First-principles data

Formula, Space group, Case, Method, Remark, net spin moment [μ_B/atom]
Fe2Pd3Ni3, Pmmm, -2% biaxial strain in the (001) plane, GGA-PBEsol, -, 1.1
orthorhombic Co3Rh3Pt2, Pmm2, cell parameters taken from Fe3Co3Pt2, GGA-PBEsol, -, 0.9
trigonal Rb3ErV2O8, P-3m1, +2.4% (11-20) biaxial strain, r²SCAN, not the ground state, 0.2
tetragonal HfPdMn, I4mm, -, GGA-PBEsol, -, 0.0